TiAgGa [P63/mmc], +1.5% biaxial strain in the (0001) plane, other dimensions held / PBEsol / density of electronic states g(E) within roughly 0.2 eV on either side of the Fermi level 0.897 states/eV per atom / average in-plane stress (σxx + σyy)/2 (tensile > 0) 4.652 GPa
CsRbSb2O5 [P1] / PBEsol / CBM effective mass 1.81 m0
MnCoAl [I4mm], cell parameters taken from MnCoGa / HSE06 / density of electronic states g(E) within roughly 0.2 eV on either side of the Fermi level 0.226 states/eV per atom / degree of spin polarisation around EF 12.31 % / largest local magnetic moment (spin contribution) 3.948 Bohr magnetons
Co5Pd [P-3m1], on the lattice of Ir5Pd / PBEsol / net spin moment 1.55 μ_B/atom
CuIr7 [Fm-3m] / r²SCAN / density of electronic states g(E) within roughly 0.4 eV on either side of the Fermi level 1.195 states/eV per atom / arithmetic mean of the Voigt and Reuss shear moduli 181.2 GPa / Young's modulus E in the Hill approximation 462.8 GPa / highest Γ-point phonon frequency of the simulation cell 209.5 1/cm / ν_VRH 0.277 / longitudinal acoustic velocity (polycrystalline average) 5.299 km s⁻¹
BaCr2O5 [Pmmn] / PBEsol / net spin moment 0.00 μ_B/atom
UPd2Sn3 [P6/mmm] / LDA+SOC (remark: not the ground state) / net spin moment 0.37 μ_B/atom
ZnN6 [C2] / LDA (remark: doubtful) / CBM effective mass 1.43 m0
AlInN2 [P2_1/m] / MACE-MPA-0 (machine-learned potential) (remark: doubtful: it includes the strain energy of another functional's geometry) / E_form 0.14 eV/atom
LiBa2CuAs2 [P-6m2] / r²SCAN / arithmetic mean of the Voigt and Reuss shear moduli 32.98 GPa / Young's modulus E in the Hill approximation 80.10 GPa / C11 95.39 GPa / C12 23.83 GPa / C13 26.06 GPa
Zr3TiC2Sn2 [P3m1], +3.6% axial strain along [11-20] at fixed cross-section / optB86b-vdW / density of electronic states g(E) within roughly 0.2 eV on either side of the Fermi level 0.458 states/eV per atom
orthorhombic CaZrO3, +1.6% axial strain along [010] at fixed cross-section / r²SCAN / nearest-neighbor distance averaged over all atoms 2.156 angstrom / distance from oxygen to the closest atom in its first coordination shell 2.098 angstrom / largest O–ligand distance in the first coordination shell 2.458 angstrom
Ni4Ru3Al [Pmmm], +1.5% isotropic strain within the (001) plane / PBEsol / density of electronic states g(E) within roughly 0.2 eV on either side of the Fermi level 1.201 states/eV per atom / strain energy Es 4.993 meV per atom / average in-plane stress (σxx + σyy)/2 (tensile > 0) 4.301 GPa
Nb2Hf2C3 [R3m] / MACE-MPA-0 (machine-learned potential) / atomic volume 13.3 Å³ per atom
GeS2 [P6_3/mmc] / PET-OMat-S (machine-learned potential) (remark: doubtful: it includes the strain energy of another functional's geometry) / energy difference ΔE with respect to the P3121 phase 376.6 meV per atom
MoCo3Si4 [R3], -1.5% isotropic strain within the (10-10) plane / PBEsol / calculated E_gap 0.00 eV
CrCo2 [Cmcm], +2% isotropic strain within the (001) plane / r²SCAN+rVV10 / density of electronic states g(E) within roughly 0.2 eV on either side of the Fermi level 1.069 states/eV per atom / strain energy Es 14.71 meV per atom / average in-plane stress (σxx + σyy)/2 (tensile > 0) 11.02 GPa
W2VSe4Te2 [P3m1] / rVV10 / atomic volume 23.6 Å³ per atom
Ni6InGaN [P4/nmm] / PET-OMat-S (machine-learned potential) / atomic volume 11.5 Å³ per atom
Cu2CrGeSe4 [I-42m], +3% biaxial strain in the (001) plane, other dimensions held / PBEsol / net spin moment 0.49 μ_B/atom
CsRbTeSe [P3m1] / sX-LDA / CBM effective mass 0.26 m0
Rh7Sn3 [C2/m], -1.5% uniaxial strain parallel to [010] / PBEsol / density of electronic states g(E) within roughly 0.2 eV on either side of the Fermi level 0.651 states/eV per atom / strain energy Es 1.961 meV per atom / longitudinal stress in uniaxial tension (+) or compression (−) -2.585 GPa
ZrRu3N4 [Cmmm], pressure: 3 GPa / PBEsol / density of electronic states g(E) within roughly 0.2 eV on either side of the Fermi level 0.905 states/eV per atom
In3Al3PSb5 [Pmm2], on the lattice of In3Ga3PSb5 / HSE06 / calculated E_gap 0.00 eV
Al2SbAsS6Se2 [P1] / TPSSh / calculated minimum vertical band gap 2.512 eV
ScFeAl2 [Cmcm], in the ferromagnetic phase / optPBE-vdW / net spin moment 0.00 μ_B/atom
La2Bi2In2O [I4/mmm] / HSE06 / frequency of the lowest Γ-point optical mode (negative values denote imaginary frequencies) 42.54 1/cm
AgF2H [R-3m], +1% isotropic strain within the (0001) plane / rSCAN / calculated E_gap 1.89 eV
In2Ga3P4As [Cm] / MACE-MPA-0 (machine-learned potential) / elastic Debye temperature θD 323.3 K
MgCu4Sn-type MgYNi4 / PBEsol / atomic volume 13.7 Å³ per atom
TiCo3Pt5 [Imm2] / PBEsol / net spin moment 0.58 μ_B/atom
Sc4HfNi5 [P4/mmm] / HSE06 / calculated E_gap 0.00 eV